Calculated properties

With rev-vdW-DF2, we obtain for Bi2SbTe3 (P-3m1) (-4.5% uniaxial strain along [0001]) (remark: doubtful) an energy relative to the unstrained structure of 7.561 meV per atom.